Q: What does DFT-r2SCAN give for a-Si0.81Sc0.11Y0.08O1.9 (remark: a learned potential made the glass)?
A: The formation energy is -3.041 eV/atom.